Simulation summary

Formula; Symmetry; Method; Remark; Debye temperature from elastic wave velocities [K]
ScYTa2O8; P2; GGA-PBEsol; -; 378.8
intermetallic TaPtNi2; No. 139; GGA-PBEsol; -; 372.2
intermetallic CaAg2Ga; No. 166; vdW-DF-cx; doubtful: it relaxed to a cell whose proportions differ from the given one's by over 8%; 193.0
intermetallic MnFe2Ru; No. 139; optPBE-vdW; -; 562.8
SrSnO3 (strontium tin oxide); No. 63; GGA-PBEsol; -; 476.7
LuH2S2Cl; No. 11; GGA-PBEsol; -; 191.3
Al2In4NSb5; No. 6; GGA-PBEsol; -; 209.7
Li2Nb2Se3S; P3m1; GGA-PBEsol; -; 392.1
IrAsS; No. 29; GGA-PBEsol; -; 444.2
Ca4PTe2Cl; I4/mmm; GGA-PBEsol; -; 281.8
VLuYAsO8; No. 119; LDA+U; -; 463.5
Na2CdI4 (sodium cadmium iodide); No. 65; GGA-PBEsol; -; 129.2
CsGeTeS2; No. 1; GGA-PBEsol; -; 135.3
AlZnPTe; No. 160; GGA-PBEsol; -; 319.6
Li2KInCl6 (lithium potassium indium chloride); No. 148; GGA-PBEsol; -; 212.2
intermetallic ZrHfZn; No. 107; HSE06; -; 318.3
intermetallic NbNi2Cu; No. 139; GGA-PBEsol; -; 401.6
Cs2KAt3; P-3m1; LDA; -; 95.96
ZrNbTi2Si4 (zirconium niobium titanium silicide); No. 6; GGA-PBEsol; -; 585.2
MgAg2SiO4; No. 12; GGA-PBEsol; -; 455.1
TaNbAsP; Pmm2; HSE06; -; 452.0
Ba3Se2Te; No. 164; r²SCAN; -; 200.9
Rb2PdTeSe; Imm2; GGA-PBEsol; -; 150.2
intermetallic Sr2PtAl; No. 160; HSE06; -; 116.7